Calculated properties

| crystal | system | method | remark | +3/+1 trap level above the GaAs valence band edge [eV] |
|---|---|---|---|---|
| H-decorated O vacancy near the Al2O3 interface on the Ga-terminated GaAs(001) surface | 0.1 Å into the amorphous Al2O3 from interface 1, the upper cation-terminated (001) face of GaAs against Al2O3 | TASK | one site in one model; includes a wider rearrangement of the stack; its depth differs with its charge; the same calculation in HSE06 missed its lab check | 0.50 |